Simulation summary

Crystal  Symmetry  Case  Functional  Chemical isomer shift of Ir relative to iridium metal [mm/s]
MgZr2Ir2  Immm  193Ir Mössbauer spectrum  r²SCAN  1.64
CuIrSi₂Sr  No. 119  Mössbauer signal from 193Ir nuclei  r²SCAN  0.53